Formula	System	Functional	Remark	Result
β-silicon nitride	Agᵢ, charge +1, atom: Si with 4 N at 1.70 to 1.77 Å, 2.7 Å from the defect	PBEsol ΔSCF on r2SCAN geometries	such values missed their lab check; the frozen core may make Si's shifts 10 to 20% too large	ΔBE(Si 2p) vs. defect-free bulk 0.62 eV
gaseous HfCp2H	name: bis(cyclopentadienyl)hydridohafnium	binary-encounter-Bethe (BEB) theory on Hartree-Fock orbitals with an ωB97M-V threshold	not checked against measurements; Hartree-Fock's electronic state may differ from DFT's	electron-impact ionisation rate coefficient for Maxwellian electrons at kT = 2 eV 2.3e-15 m³/s; electron-impact ionisation rate coefficient for Maxwellian electrons at kT = 3 eV 1.1e-14 m³/s; electron-impact ionisation rate coefficient for Maxwellian electrons at kT = 5 eV 5.1e-14 m³/s; electron-impact ionisation rate coefficient for Maxwellian electrons at kT = 10 eV 2.1e-13 m³/s